RPBE ΔSCF on r²SCAN+rVV10 geometries run on clean Cu(111), surface Cu atom (bonded to 9 Cu, and to W of the adsorbate; 0.3 Å below the adsorbate-free surface's top heavy atom) beside the adsorbed product of the step WCl5 → WCl4* + Cl*, coverage 1.14 per nm² (remark: its lab check passed, but had no case like this; may be in another magnetic state; the product may have lower forms) finished: E_B(Cu 2p3/2) (E_F = 0, calibrated to one experimental line) = 933.04 eV, Cu 2p3/2 relative binding energy (substrate line set to zero) = 0.23 eV